Ba2CdSn2O7 (space group I4/mmm) (at 10 GPa) was studied in GAM, where its calculated minimum vertical band gap equals 2.328 eV.